Relaxed structures from a DFT study of interstitial O near the interface of amorphous HfO2 on amorphous In2O3

They can include metastable forms and reference structures, such as a clean host or a free molecule. Learned potentials proposed many of the starting structures, and made any amorphous part.

A periodic cell (Hf40In52O159, charge +1, net moment 1 μB), relaxed in r2SCAN:
251
Lattice="11 0 0 0 11 0 0 0 26.2338" pbc="T T T"
O 10.888 9.472 0.029
Hf 7.719 8.146 0.193
O 5.854 9.482 0.239
Hf 5.554 5.485 0.32
O 9.523 7.157 0.292
O 10.975 4.554 0.45
In 1.837 5.633 0.501
In 9.794 0.193 0.603
O 1.076 0.784 0.56
O 3.879 6.467 0.583
O 7.723 0.873 0.723
O 2.7 3.652 0.987
O 2.735 9.559 1.185
In 0.75 2.812 1.276
In 5.747 0.349 1.376
In 4.404 8.315 1.45
O 3.785 1.246 1.578
O 6.495 7.247 1.682
O 8.649 9.371 1.657
O 9.897 1.952 1.841
In 10.649 8.371 1.917
In 7.932 2.876 2.027
O 5.559 4.619 2.103
O 1.449 7.186 2.115
In 2.13 0.148 2.446
O 6.103 2.023 2.625
In 4.173 3.063 2.682
O 1.056 5.069 2.877
O 8.227 4.741 3.022
O 0.212 10.193 3.091
O 1.39 2.041 3.217
O 5.614 10.122 3.171
In 7.474 9.126 3.324
O 4.262 7.507 3.433
In 6.475 5.941 3.46
In 10.107 5.392 3.599
O 9.932 7.491 3.721
In 10.303 1.435 3.856
In 2.438 6.474 3.893
O 8.267 2.005 4.071
O 3.484 4.511 4.168
In 6.349 0.941 4.535
O 2.697 10.569 4.455
O 4.344 2.013 4.607
O 10.446 3.475 4.582
O 7.124 7.567 4.556
In 1.556 3.658 4.658
In 4.264 9.069 4.88
O 7.9 10.422 4.889
In 0.83 9.653 5.097
O 2.253 8.078 5.334
O 6.424 4.99 5.405
In 8.309 3.583 5.488
O 1.276 5.602 5.613
O 10.695 0.508 5.655
O 9.258 5.491 5.706
In 8.928 7.519 5.689
In 4.804 3.698 5.805
In 3.204 0.899 6.067
O 5.125 10.709 6.095
O 6.686 2.376 6.184
O 1.807 2.582 6.413
O 10.342 8.905 6.447
In 8.976 10.591 6.621
O 4.64 7.904 6.657
In 2.641 6.722 7.045
In 10.748 4.972 7.12
In 6.013 6.298 7.136
O 4.179 5.175 7.209
O 9.612 3.094 7.341
O 7.553 7.846 7.257
O 4.196 2.311 7.441
O 1.885 10.886 7.435
In 0.319 1.56 7.511
In 5.977 1.291 7.798
In 5.778 9.254 7.917
O 7.415 10.739 8.046
O 1.579 5.037 8.175
O 10.159 6.642 8.294
O 10.124 0.042 8.36
In 2.926 3.549 8.52
O 7.282 5.14 8.581
In 0.226 9.083 8.554
O 1.782 7.7 8.654
O 4.726 10.83 8.914
In 8.27 7.101 9.137
O 5.852 7.57 9.202
O 1.453 2.134 9.315
In 8.609 3.414 9.27
In 2.641 0.237 9.42
O 6.595 2.367 9.509
O 10.373 4.395 9.779
In 0.735 6.09 9.775
O 9.473 8.819 9.772
In 8.674 10.787 10
O 3.982 4.312 10.105
In 5.982 4.511 10.154
O 1.238 9.97 10.252
O 9.315 1.806 10.577
In 5.662 0.745 10.761
O 6.765 9.961 10.78
O 3.687 1.216 10.94
In 0.285 3.009 11.014
O 7.862 7.169 11.238
In 5.82 7.991 11.248
O 7.744 4.195 11.255
O 1.572 4.842 11.475
O 0.372 7.232 11.464
O 5.615 5.856 11.797
O 3.51 7.546 11.859
In 9.529 8.243 11.927
In 1.705 8.818 11.929
In 3.59 5.148 12.048
O 9.086 10.354 12.124
In 8.283 2.545 12.4
O 6.696 1.183 12.478
O 0.894 1.883 12.688
In 3.036 1.647 12.82
O 10.106 3.78 12.805
In 7.648 5.652 12.843
O 2.104 10.617 12.894
O 4.245 3.348 13.027
In 0.184 5.576 13.027
In 10.76 0.075 13.193
O 5.723 8.888 13.185
O 3.14 7.916 13.296
In 7.26 10.329 13.326
O 10.977 8.982 13.39
O 9.421 6.71 13.451
O 9.282 1.581 14
O 7.135 3.628 14.141
O 4.068 5.647 14.21
O 1.427 4.145 14.252
O 6.663 6.545 14.453
O 3.865 1.032 14.634
Hf 0.095 2.736 14.592
Hf 4.89 7.604 14.585
Hf 5.111 3.911 14.776
O 8.562 9.152 14.829
O 0.739 6.516 14.853
In 2.316 10.504 14.926
O 0.541 0.66 15.126
O 6.934 0.391 15.192
Hf 10.437 8.077 15.203
Hf 7.959 2.268 15.593
O 9.62 3.709 15.614
Hf 2.374 5.51 15.551
O 1.243 8.899 15.679
O 3.453 3.71 15.943
O 3.367 7.204 16.142
O 5.926 8.344 16.098
Hf 4.948 0.572 16.287
O 5.9 2.558 16.288
O 9.265 6.549 16.317
O 3.763 9.869 16.276
Hf 7.198 6.901 16.449
O 5.82 5.258 16.456
O 9.154 0.924 16.597
O 0.822 2.534 16.64
Hf 8.136 10.157 16.554
O 10.111 9.483 16.933
Hf 9.391 4.758 17.302
Hf 2.379 8.561 17.308
Hf 0.093 0.785 17.394
O 1.796 5.098 17.421
O 8.036 3.251 17.478
O 6.316 10.737 17.536
O 3.686 1.236 17.703
Hf 2.531 3.095 17.705
O 7.886 8.405 17.762
Hf 6.23 4.031 17.934
O 1.527 10.423 17.896
O 0.71 7.519 18.111
O 7.603 5.657 18.219
O 4.372 3.595 18.524
O 10.619 4.488 18.8
Hf 10.001 8.625 18.83
O 8.521 10.388 18.848
O 10.079 1.575 19.05
O 1.482 1.667 18.973
Hf 6.614 9.646 19.148
O 3.175 9.01 19.196
Hf 2.924 0.136 19.365
Hf 1.233 5.856 19.36
O 5.859 7.818 19.388
O 3.187 6.233 19.637
O 2.115 3.893 19.676
O 9.078 7.196 19.895
O 4.969 10.674 19.917
Hf 0.231 2.947 20.139
O 6.165 4.463 20.074
Hf 7.16 6.386 20.215
O 10.538 9.904 20.277
Hf 8.959 0.602 20.438
Hf 4.104 3.712 20.508
Hf 4.049 7.678 20.522
O 7.22 1.786 20.609
O 0.521 7.436 20.646
O 3.716 1.722 20.736
O 7.199 10.231 21.073
O 0.288 4.924 21.208
O 1.966 10.747 21.226
O 8.447 5.133 21.301
O 9.589 2.497 21.358
Hf 5.614 0.783 21.499
O 5.501 6.637 21.533
Hf 0.873 9.1 21.746
Hf 7.465 3.483 21.827
Hf 9.915 6.536 21.834
O 1.1 2.467 22.004
O 3.208 4.715 22.013
O 7.826 7.587 22.001
O 2.811 8.057 22.068
O 5.384 2.865 22.15
O 9.344 0.118 22.386
O 10.037 8.52 22.657
O 4.28 10.946 22.738
Hf 2.476 1.054 22.83
Hf 8.065 9.553 22.885
Hf 1.329 4.444 23.019
O 6.493 4.765 23.229
O 0.666 6.459 23.232
Hf 10.251 1.781 23.284
Hf 6.515 6.785 23.381
O 6.817 0.301 23.542
O 8.235 2.779 23.519
Hf 4.473 4.371 23.611
O 6.185 8.813 23.653
O 0.825 0.579 23.819
O 3.023 2.799 23.829
O 1.18 9.016 23.845
O 9.221 6.273 23.913
O 10.788 3.641 24.039
O 4.589 6.406 24.008
Hf 2.656 7.295 24.017
O 2.501 5.212 24.537
Hf 5.053 10.298 24.526
Hf 10.492 7.85 24.694
O 8.614 9.017 24.811
O 3.146 0.387 24.889
O 3.556 8.888 24.934
O 9.381 1.122 25.022
Hf 7.446 1.755 25.081
In 9.4 4.719 25.32
O 6.897 6.552 25.446
O 4.975 3.88 25.529
O 5.491 1.133 25.569
O 1.304 7.362 25.641
Hf 1.812 10.032 25.579
In 3.572 2.216 25.864
O 7.84 3.592 26.188

A periodic cell (Hf40In52O159, charge +2), relaxed in r2SCAN:
251
Lattice="11 0 0 0 11 0 0 0 26.2338" pbc="T T T"
O 10.895 9.486 0.008
Hf 7.728 8.123 0.239
Hf 5.528 5.505 0.306
O 9.535 7.173 0.32
O 5.832 9.47 0.267
O 10.96 4.565 0.406
O 3.84 6.464 0.529
O 1.055 0.845 0.551
In 9.83 0.217 0.661
In 1.766 5.696 0.664
O 7.726 0.858 0.753
O 2.704 3.687 0.985
O 2.785 9.705 1.105
In 5.712 0.354 1.387
In 0.746 2.894 1.37
In 4.285 8.303 1.41
O 3.773 1.294 1.581
O 6.454 7.2 1.628
O 8.652 9.358 1.678
O 9.887 1.998 1.888
In 10.719 8.351 1.904
In 7.91 2.873 2.033
O 5.559 4.625 2.08
O 1.524 7.313 2.099
In 2.11 0.178 2.435
O 6.083 2.034 2.637
In 4.173 3.095 2.682
O 0.989 4.812 2.87
O 0.172 10.229 3.042
O 8.192 4.709 3.111
O 5.58 10.194 3.232
O 1.352 1.991 3.271
In 7.451 9.229 3.329
In 6.404 5.992 3.441
O 4.249 7.514 3.405
In 10.115 5.376 3.579
In 2.341 6.491 3.811
O 10.046 7.493 3.758
In 10.279 1.485 3.917
O 8.235 2.004 4.09
O 3.485 4.556 4.155
O 7.151 7.606 4.476
O 2.647 10.597 4.482
In 6.3 0.99 4.568
O 4.309 2.044 4.642
In 1.569 3.644 4.622
O 10.419 3.484 4.786
In 4.195 9.096 4.825
In 0.752 9.625 5.006
O 7.831 10.455 4.954
O 2.196 8.098 5.305
In 8.207 3.671 5.396
O 6.336 5.077 5.405
O 9.176 5.535 5.648
O 1.286 5.625 5.56
In 8.93 7.564 5.632
O 10.694 0.503 5.682
In 4.739 3.764 5.817
In 3.159 0.918 6.114
O 6.649 2.46 6.198
O 5.055 10.746 6.157
O 1.801 2.607 6.42
O 10.333 8.941 6.474
O 4.57 7.966 6.608
In 8.951 10.621 6.645
In 10.736 4.919 6.91
In 2.575 6.78 7.015
In 5.965 6.408 7.107
O 7.538 7.931 7.17
O 4.136 5.248 7.27
In 0.297 1.638 7.52
O 4.172 2.385 7.472
O 9.631 3.143 7.478
O 1.868 10.95 7.595
In 5.676 9.418 7.819
In 5.985 1.447 7.874
O 1.498 5.03 8.125
O 7.371 10.832 8.077
O 10.068 6.455 8.221
O 10.082 0.152 8.372
In 2.928 3.656 8.543
In 0.332 9.31 8.493
O 7.241 5.231 8.606
O 1.697 7.728 8.678
O 4.706 0.031 9.041
In 8.286 7.186 9.003
O 5.81 7.75 9.07
In 8.634 3.559 9.338
O 1.447 2.228 9.366
In 2.657 0.424 9.582
O 6.596 2.506 9.591
In 0.596 6.052 9.672
O 9.517 8.873 9.673
In 8.649 10.874 9.972
O 3.976 4.235 10.217
O 10.296 4.458 10.18
In 5.952 4.63 10.156
O 1.175 10.159 10.298
O 9.256 1.89 10.65
In 5.588 0.963 10.87
O 6.716 10.16 10.885
In 0.294 2.865 11.098
O 7.833 7.266 11.094
In 5.848 8.201 11.078
O 3.604 1.313 11.282
O 7.611 4.363 11.448
O 0.333 7.187 11.393
O 1.595 4.841 11.519
O 5.449 6.136 11.635
O 3.735 8.674 11.69
In 1.591 8.794 11.731
In 9.515 8.274 11.806
O 9.06 10.333 12.033
In 3.572 5.257 12.085
In 8.265 2.689 12.483
O 6.677 1.306 12.578
O 0.927 1.583 12.758
In 7.398 5.997 12.8
O 10.229 3.668 12.922
In 0.068 5.545 12.883
O 3.909 9.449 12.919
In 3.042 2.161 13.096
O 2.643 10.115 13.059
O 4.477 3.71 13.241
O 6.133 8.566 13.196
In 7.233 10.37 13.215
O 0.112 8.951 13.287
O 9.321 6.795 13.384
In 10.418 10.916 13.472
O 3.512 6.439 13.883
O 9.268 1.573 14.029
O 1.699 3.881 14.191
O 7.319 3.569 14.323
Hf 0.189 2.644 14.581
O 6.236 6.111 14.587
O 8.87 9.412 14.636
Hf 4.83 7.948 14.707
O 3.651 1.144 14.783
O 0.601 6.279 14.785
Hf 5.469 4.143 14.96
Hf 10.454 7.991 15.123
O 6.975 0.321 15.177
O 0.488 0.532 15.174
In 2.289 10.522 15.166
Hf 2.401 5.523 15.441
O 1.351 8.673 15.605
Hf 8.054 2.15 15.673
O 9.771 3.558 15.709
O 4.149 9.678 15.682
O 6.438 8.403 15.85
O 3.642 3.941 15.954
Hf 5.054 0.582 16.196
O 9.131 6.428 16.216
O 5.99 2.517 16.317
O 3.519 7.115 16.333
Hf 8.141 9.98 16.503
O 9.216 0.74 16.622
O 1.009 2.417 16.594
Hf 7.191 6.765 16.63
O 5.858 5.189 16.805
O 10.083 9.168 16.867
Hf 9.455 4.676 17.318
O 1.768 5.058 17.342
Hf 0.181 0.772 17.419
Hf 2.284 8.326 17.389
O 8.151 3.139 17.544
O 6.305 10.615 17.505
O 3.779 1.062 17.645
Hf 2.64 3.15 17.64
O 1.67 10.366 17.608
O 7.901 8.278 17.851
Hf 6.372 3.867 18.146
O 0.666 7.397 18.104
O 7.747 5.525 18.366
O 4.478 3.365 18.566
O 10.677 4.391 18.795
O 8.56 10.308 18.809
O 1.564 1.593 18.94
Hf 9.961 8.551 18.864
O 10.14 1.521 19.043
O 3.172 9.004 19.121
Hf 6.639 9.586 19.155
O 5.871 7.745 19.331
Hf 3.011 0.09 19.35
Hf 1.246 5.77 19.395
O 3.155 6.312 19.518
O 2.196 3.849 19.614
O 9.076 7.171 19.966
O 5 10.552 19.976
Hf 0.298 2.865 20.147
O 6.16 4.415 20.165
O 10.596 9.877 20.22
Hf 7.171 6.356 20.304
Hf 8.994 0.549 20.426
Hf 4.15 3.565 20.546
Hf 4.059 7.673 20.504
O 7.242 1.748 20.566
O 0.525 7.385 20.618
O 3.745 1.605 20.76
O 7.268 10.182 21.055
O 0.344 4.851 21.178
O 1.994 10.679 21.203
O 9.633 2.422 21.35
O 8.491 5.065 21.311
O 5.486 6.672 21.534
Hf 5.692 0.69 21.57
Hf 0.9 9.045 21.744
Hf 7.494 3.428 21.852
Hf 9.95 6.472 21.866
O 1.157 2.403 21.974
O 3.258 4.667 21.951
O 7.828 7.523 22.036
O 2.811 8.01 22.046
O 5.421 2.764 22.178
O 9.379 0.06 22.366
O 10.045 8.472 22.641
O 4.294 10.869 22.739
Hf 2.522 1.001 22.814
Hf 8.094 9.506 22.9
Hf 1.377 4.386 23.017
O 6.487 4.759 23.165
O 0.701 6.406 23.183
Hf 10.273 1.713 23.3
Hf 6.503 6.777 23.429
O 6.825 0.286 23.489
O 8.268 2.756 23.54
Hf 4.474 4.357 23.615
O 6.189 8.807 23.646
O 0.859 0.527 23.816
O 3.025 2.781 23.794
O 1.18 8.976 23.836
O 9.266 6.231 23.924
O 10.821 3.58 24
O 4.602 6.391 24.031
Hf 2.639 7.256 24.036
O 2.547 5.177 24.477
Hf 5.046 10.26 24.559
Hf 10.489 7.832 24.714
O 8.6 8.967 24.809
O 3.169 0.411 24.864
O 3.534 8.883 24.929
O 9.381 1.047 25.018
Hf 7.457 1.723 25.11
In 9.415 4.644 25.277
O 6.931 6.516 25.441
O 5 3.859 25.513
Hf 1.789 10.09 25.541
O 5.506 1.105 25.564
O 1.273 7.29 25.613
In 3.552 2.237 25.867
O 7.864 3.539 26.178

A periodic cell (Hf40In52O159, charge +2), relaxed in r2SCAN:
251
Lattice="11 0 0 0 11 0 0 0 26.2338" pbc="T T T"
O 10.876 9.489 0.004
Hf 7.721 8.126 0.228
Hf 5.591 5.468 0.332
O 9.53 7.151 0.279
O 5.828 9.454 0.268
O 10.983 4.576 0.408
O 3.896 6.429 0.519
In 9.83 0.228 0.649
O 1.059 0.836 0.563
In 1.806 5.689 0.58
O 7.725 0.873 0.754
O 2.72 3.675 0.99
O 2.779 9.685 1.106
In 5.726 0.332 1.399
In 0.759 2.906 1.396
In 4.281 8.281 1.382
O 3.785 1.271 1.593
O 6.516 7.153 1.631
O 8.662 9.346 1.671
O 9.902 1.994 1.893
In 10.735 8.327 1.887
In 7.919 2.855 2.043
O 5.59 4.592 2.107
O 1.532 7.26 2.068
In 2.121 0.159 2.443
O 6.098 2.008 2.651
In 4.192 3.066 2.696
O 1.003 4.766 2.884
O 0.196 10.196 3.049
O 8.228 4.684 3.112
O 1.37 1.963 3.282
In 7.497 9.195 3.346
O 5.627 10.174 3.254
O 4.272 7.493 3.373
In 6.456 5.958 3.453
In 10.145 5.357 3.593
O 10.048 7.478 3.745
In 2.37 6.444 3.774
In 10.3 1.45 3.92
O 8.256 1.967 4.093
O 3.507 4.517 4.164
O 7.167 7.58 4.497
O 2.682 10.566 4.497
In 6.337 0.952 4.578
In 1.584 3.616 4.637
O 4.345 2.001 4.659
O 10.435 3.443 4.796
In 4.234 9.053 4.817
In 0.784 9.581 5.002
O 7.869 10.416 4.986
O 2.239 8.056 5.263
In 8.25 3.625 5.418
O 6.381 5.023 5.414
O 1.288 5.603 5.546
O 9.203 5.511 5.645
O 10.732 0.477 5.69
In 8.958 7.54 5.652
In 4.779 3.713 5.823
In 3.201 0.876 6.128
O 6.694 2.403 6.224
O 5.105 10.705 6.189
O 1.856 2.577 6.423
O 10.375 8.91 6.474
O 4.609 7.914 6.606
In 9.004 10.578 6.665
In 10.753 4.923 6.928
In 2.61 6.744 6.972
In 6.007 6.344 7.125
O 4.158 5.202 7.241
O 7.564 7.92 7.177
In 0.34 1.632 7.509
O 4.209 2.331 7.499
O 9.665 3.119 7.461
O 1.904 10.916 7.625
In 5.734 9.341 7.813
In 6.018 1.385 7.893
O 1.529 5.023 8.116
O 10.034 6.442 8.235
O 7.432 10.776 8.154
O 10.158 0.131 8.378
In 2.973 3.653 8.531
In 0.403 9.32 8.525
O 7.264 5.176 8.61
O 1.697 7.717 8.582
In 8.257 7.188 9.06
O 5.917 7.67 9.074
O 4.749 10.94 9.062
In 8.711 3.554 9.326
O 1.506 2.207 9.353
In 2.685 0.4 9.591
O 6.635 2.393 9.626
In 0.628 6.1 9.63
O 9.569 8.871 9.666
In 8.715 10.868 9.958
O 10.401 4.452 10.108
O 4.024 4.259 10.187
In 6.017 4.481 10.18
O 1.325 10.055 10.425
O 9.364 1.853 10.62
In 5.576 0.812 10.888
In 0.385 2.918 11.07
In 5.644 7.985 11.098
O 6.579 9.928 11.125
O 7.876 7.333 11.183
O 3.599 1.199 11.337
O 7.807 4.291 11.305
O 0.417 7.143 11.396
O 3.555 7.48 11.363
O 1.686 4.718 11.591
O 5.707 5.944 11.749
In 9.656 8.283 11.777
In 1.907 8.6 11.751
In 3.641 5.43 11.993
O 9.086 10.331 12.003
In 8.319 2.63 12.42
O 6.748 1.273 12.484
O 0.981 1.62 12.723
In 7.669 5.858 12.733
O 10.235 3.682 12.904
In 0.198 5.518 12.898
O 4.353 9.803 12.862
In 3.049 2.263 13.064
O 4.46 3.736 13.143
In 10.596 0.032 13.212
O 0.245 9.049 13.238
In 7.289 10.387 13.214
O 9.497 6.819 13.382
O 5.44 8.96 13.352
O 3.179 9.25 13.514
O 9.269 1.538 13.987
O 7.222 3.529 14.191
O 1.63 3.886 14.258
O 3.924 6.116 14.26
Hf 0.119 2.648 14.605
O 6.697 6.068 14.553
O 8.682 9.266 14.623
O 3.648 1.037 14.659
O 0.768 6.41 14.711
Hf 5.408 4.345 14.824
O 6.912 0.365 15.132
O 0.441 0.545 15.114
Hf 4.436 8.017 15.094
Hf 10.464 8.023 15.078
In 2.232 10.562 15.107
Hf 2.381 5.436 15.542
Hf 7.965 2.23 15.601
O 1.317 8.758 15.629
O 9.698 3.617 15.664
O 6.167 8.358 15.857
O 3.612 3.86 15.968
O 3.883 9.733 16.134
Hf 4.981 0.693 16.221
O 9.276 6.503 16.238
O 5.92 2.604 16.262
Hf 7.237 6.795 16.452
O 3.306 7.115 16.528
Hf 8.111 10.082 16.46
O 9.143 0.832 16.589
O 0.913 2.419 16.608
O 5.745 5.364 16.709
O 10.073 9.32 16.818
Hf 9.434 4.721 17.312
Hf 0.069 0.794 17.435
O 1.672 5.015 17.376
O 6.27 10.7 17.45
O 8.055 3.23 17.473
Hf 2.167 8.481 17.483
O 3.68 1.173 17.638
Hf 2.579 3.115 17.685
O 7.851 8.366 17.719
O 1.552 10.441 17.745
Hf 6.268 3.995 18.027
O 0.59 7.449 18.142
O 7.693 5.617 18.242
O 4.42 3.45 18.562
O 10.6 4.425 18.835
Hf 9.871 8.611 18.789
O 8.503 10.365 18.787
O 1.493 1.648 18.968
O 10.069 1.566 19.051
Hf 6.579 9.661 19.113
O 3.106 9.053 19.223
Hf 2.937 0.15 19.393
Hf 1.198 5.793 19.418
O 5.842 7.83 19.351
O 3.12 6.305 19.544
O 2.146 3.876 19.65
O 9.046 7.208 19.909
O 4.973 10.681 19.905
O 6.155 4.461 20.086
Hf 0.244 2.905 20.172
Hf 7.149 6.395 20.245
O 10.535 9.873 20.196
Hf 8.941 0.579 20.434
Hf 4.12 3.638 20.544
Hf 4.031 7.668 20.515
O 7.215 1.776 20.586
O 0.521 7.372 20.672
O 3.689 1.673 20.77
O 7.214 10.212 21.035
O 0.301 4.872 21.206
O 1.931 10.74 21.212
O 8.451 5.109 21.278
O 9.586 2.455 21.361
Hf 5.645 0.744 21.55
O 5.478 6.653 21.502
Hf 0.858 9.072 21.724
Hf 7.471 3.466 21.838
Hf 9.91 6.505 21.859
O 1.103 2.435 22.007
O 3.214 4.7 21.976
O 7.805 7.559 22.003
O 2.792 8.047 22.045
O 5.391 2.82 22.147
O 9.35 0.084 22.363
O 10.021 8.499 22.629
O 4.261 10.899 22.725
Hf 2.48 1.036 22.837
Hf 8.057 9.531 22.887
Hf 1.336 4.413 23.045
O 6.466 4.772 23.174
O 0.657 6.425 23.224
Hf 10.238 1.749 23.307
Hf 6.49 6.79 23.398
O 6.791 0.307 23.488
O 8.222 2.764 23.527
Hf 4.451 4.384 23.624
O 6.163 8.822 23.625
O 0.825 0.567 23.845
O 3.001 2.806 23.813
O 1.162 9.014 23.813
O 9.221 6.255 23.899
O 10.771 3.616 24.018
O 4.57 6.421 23.968
Hf 2.63 7.292 24.015
O 2.518 5.208 24.513
Hf 5.033 10.282 24.539
Hf 10.481 7.851 24.691
O 8.582 8.981 24.792
O 3.153 0.418 24.865
O 3.529 8.896 24.921
O 9.352 1.078 25.023
Hf 7.435 1.756 25.113
In 9.405 4.717 25.32
O 6.907 6.538 25.416
O 5.003 3.86 25.507
Hf 1.776 10.088 25.549
O 5.497 1.102 25.579
O 1.285 7.356 25.611
In 3.554 2.232 25.879
O 7.841 3.584 26.192

A periodic cell (Hf40In52O159, charge +2), relaxed in r2SCAN:
251
Lattice="11 0 0 0 11 0 0 0 26.2338" pbc="T T T"
O 10.898 9.482 0.018
Hf 7.732 8.155 0.195
O 5.866 9.478 0.234
Hf 5.577 5.478 0.319
O 9.536 7.149 0.263
O 0.008 4.577 0.422
In 1.851 5.673 0.499
In 9.832 0.22 0.612
O 1.085 0.811 0.574
O 3.907 6.472 0.552
O 7.739 0.885 0.737
O 2.723 3.675 0.996
O 2.777 9.599 1.154
In 5.75 0.345 1.375
In 0.771 2.883 1.378
In 4.402 8.308 1.445
O 3.791 1.258 1.581
O 6.518 7.237 1.68
O 8.673 9.356 1.655
O 9.915 1.979 1.86
In 10.694 8.335 1.902
In 7.936 2.858 2.029
O 5.569 4.61 2.1
O 1.44 7.147 2.091
In 2.138 0.138 2.443
O 6.105 2.012 2.64
In 4.182 3.061 2.688
O 0.989 4.805 2.923
O 8.218 4.695 3.083
O 0.209 10.178 3.083
O 5.62 10.111 3.169
O 1.39 1.972 3.271
In 7.483 9.108 3.309
O 4.257 7.466 3.414
In 6.46 5.934 3.461
In 10.11 5.362 3.623
O 9.939 7.467 3.721
In 2.384 6.43 3.821
In 10.3 1.389 3.867
O 8.264 1.952 4.069
O 3.476 4.494 4.172
In 6.341 0.905 4.536
O 2.697 10.531 4.461
O 4.339 1.984 4.616
O 7.107 7.559 4.553
O 10.413 3.411 4.68
In 1.547 3.611 4.673
In 4.252 9.022 4.86
O 7.895 10.382 4.903
In 0.817 9.607 5.07
O 2.239 8.035 5.301
O 6.402 4.973 5.406
In 8.288 3.568 5.46
O 1.252 5.582 5.587
O 10.706 0.472 5.671
O 9.227 5.483 5.701
In 8.914 7.515 5.674
In 4.79 3.674 5.805
In 3.203 0.863 6.068
O 5.121 10.664 6.106
O 6.684 2.357 6.177
O 1.824 2.569 6.439
O 10.341 8.881 6.458
In 8.979 10.573 6.626
O 4.618 7.871 6.656
In 2.619 6.7 7.011
In 10.733 4.954 7.076
In 6.003 6.281 7.113
O 4.162 5.149 7.219
O 7.534 7.84 7.244
O 9.615 3.09 7.383
In 0.314 1.559 7.512
O 4.197 2.28 7.452
O 1.886 10.875 7.462
In 5.991 1.287 7.802
In 5.765 9.251 7.875
O 7.423 10.73 8.064
O 1.547 5.018 8.164
O 10.119 6.586 8.296
O 10.127 0.042 8.368
In 2.924 3.551 8.5
In 0.249 9.117 8.541
O 7.263 5.15 8.586
O 1.758 7.685 8.629
O 4.751 10.824 8.935
In 8.246 7.113 9.13
O 5.869 7.609 9.217
O 1.452 2.138 9.327
In 8.612 3.434 9.279
In 2.661 0.249 9.419
O 6.606 2.372 9.512
In 0.713 6.094 9.751
O 9.478 8.814 9.762
O 10.348 4.423 9.868
In 8.684 10.795 9.994
O 3.973 4.28 10.114
In 5.969 4.514 10.145
O 1.25 9.982 10.253
O 9.326 1.818 10.589
In 5.675 0.761 10.757
O 6.789 9.98 10.863
O 3.695 1.199 10.959
In 0.302 2.999 11.015
O 7.722 4.208 11.268
O 7.859 7.175 11.258
In 5.827 8.012 11.255
O 1.578 4.849 11.482
O 0.361 7.234 11.454
O 5.59 5.878 11.783
O 3.481 7.576 11.926
In 9.523 8.26 11.911
In 1.67 8.832 11.926
In 3.589 5.136 12.045
O 9.1 10.378 12.118
In 8.284 2.556 12.395
O 6.68 1.223 12.491
O 0.918 1.914 12.723
In 3.055 1.633 12.829
O 10.107 3.784 12.819
In 7.635 5.659 12.847
O 2.075 10.615 12.92
In 0.176 5.592 12.988
O 4.229 3.359 13.055
In 10.762 0.087 13.192
O 5.699 8.9 13.199
O 3.118 7.94 13.331
In 7.245 10.348 13.291
O 10.956 8.989 13.387
O 9.426 6.716 13.467
O 9.285 1.596 14
O 7.136 3.649 14.147
O 4.068 5.672 14.216
O 1.358 4.228 14.295
O 6.662 6.554 14.461
O 3.847 1.019 14.643
Hf 0.073 2.738 14.606
Hf 4.897 7.629 14.606
Hf 5.123 3.935 14.787
O 0.799 6.606 14.793
O 8.536 9.152 14.81
In 2.295 10.51 14.961
O 0.521 0.645 15.137
O 6.932 0.393 15.182
Hf 10.359 8.073 15.181
Hf 7.947 2.273 15.593
O 9.607 3.709 15.623
Hf 2.396 5.52 15.567
O 1.224 8.832 15.676
O 3.441 3.719 15.931
O 5.929 8.346 16.12
O 3.365 7.223 16.16
Hf 4.946 0.572 16.286
O 5.89 2.562 16.277
O 9.272 6.537 16.302
O 3.762 9.852 16.259
O 5.808 5.266 16.467
Hf 7.199 6.899 16.462
Hf 8.128 10.167 16.544
O 9.152 0.927 16.587
O 0.821 2.533 16.633
O 10.116 9.464 16.89
Hf 9.381 4.751 17.319
Hf 0.085 0.797 17.401
O 1.79 5.103 17.417
Hf 2.398 8.553 17.36
O 8.025 3.242 17.482
O 6.319 10.739 17.53
O 3.687 1.237 17.696
Hf 2.53 3.099 17.709
O 7.904 8.409 17.747
O 1.541 10.427 17.832
Hf 6.227 4.034 17.946
O 0.722 7.53 18.121
O 7.61 5.657 18.215
O 4.369 3.594 18.517
O 10.622 4.49 18.8
Hf 10.001 8.626 18.824
O 8.539 10.394 18.824
O 10.079 1.595 19.044
O 1.485 1.661 18.968
Hf 6.625 9.653 19.149
O 3.181 9.034 19.204
Hf 2.942 0.151 19.38
Hf 1.234 5.859 19.375
O 5.869 7.827 19.372
O 3.183 6.267 19.603
O 2.121 3.895 19.67
O 9.08 7.207 19.884
O 4.984 10.677 19.919
O 6.161 4.471 20.066
Hf 0.234 2.953 20.151
Hf 7.163 6.394 20.224
O 10.555 9.913 20.25
Hf 8.961 0.612 20.435
Hf 4.114 3.706 20.511
Hf 4.063 7.681 20.526
O 7.225 1.794 20.6
O 0.521 7.437 20.645
O 3.723 1.72 20.725
O 7.223 10.239 21.058
O 0.298 4.927 21.205
O 1.967 10.761 21.22
O 8.456 5.133 21.284
O 9.592 2.503 21.357
Hf 5.633 0.784 21.515
O 5.508 6.647 21.523
Hf 0.878 9.11 21.737
Hf 7.473 3.487 21.828
Hf 9.917 6.54 21.837
O 1.105 2.472 22.002
O 3.216 4.724 21.995
O 7.829 7.59 21.989
O 5.388 2.866 22.143
O 2.812 8.067 22.051
O 9.358 0.124 22.375
O 10.04 8.53 22.641
O 4.278 10.951 22.732
Hf 2.48 1.065 22.839
Hf 8.073 9.562 22.882
Hf 1.337 4.447 23.026
O 6.496 4.777 23.21
O 0.67 6.468 23.227
Hf 10.251 1.789 23.293
Hf 6.529 6.795 23.388
O 6.814 0.316 23.516
O 8.233 2.779 23.517
Hf 4.476 4.388 23.608
O 6.191 8.826 23.636
O 0.83 0.596 23.833
O 3.017 2.819 23.824
O 1.186 9.038 23.825
O 9.218 6.286 23.895
O 10.78 3.658 24.026
O 4.598 6.423 23.984
Hf 2.666 7.314 24.004
O 2.516 5.231 24.526
Hf 5.06 10.306 24.523
Hf 10.498 7.871 24.682
O 8.616 9.021 24.801
O 3.155 0.41 24.882
O 3.56 8.907 24.915
O 9.377 1.117 25.02
Hf 7.451 1.77 25.092
In 9.412 4.754 25.331
O 6.91 6.556 25.441
O 4.989 3.881 25.515
O 5.503 1.134 25.572
O 1.315 7.389 25.617
Hf 1.816 10.055 25.572
In 3.566 2.232 25.87
O 7.852 3.605 26.19
